First-principles data

Crystal; Space group; System; Functional; Result
ordered GaSb0.5As0.5; #31; 4:4 superlattice; DFT-PBE; mean nearest-neighbour (NN) distance of arsenic for a coordination number of 4 2.535 angstrom
In4Ga2Sb3As3; #31; 2:2 superlattice; DFT-r2SCAN; mean nearest-neighbour (NN) distance of arsenic for a coordination number of 4 2.611 angstrom
ordered InAs0.25P0.25Sb0.5; #7; 2:2 superlattice; DFT-r2SCAN; "mean nearest-neighbour (NN) distance of arsenic for a coordination number of 4 2.699 angstrom; mean nearest-neighbour (NN) distance of phosphorus for a coordination number of 4 2.621 angstrom"